Calculated properties

| Compound | System | Method | Remark | Total energy difference with respect to the wurtzite-phase film [meV per formula unit] |
|---|---|---|---|---|
| Sc-doped layered hexagonal GaN (41.7% of cation sites, layers held flat) | +3% biaxial strain relative to the wurtzite phase's (0001) plane, one Ga28Sc20N48 SQS cell | HSE06 on r2SCAN+rVV10 geometries | not checked against measurements | 127.6 |
| Mg-doped layered hexagonal ZnO (50% of cation sites, layers held flat) | -1% biaxial strain relative to the wurtzite phase's (0001) plane, one Zn24Mg24O48 SQS cell | PBEsol | not checked against measurements | 228.5 |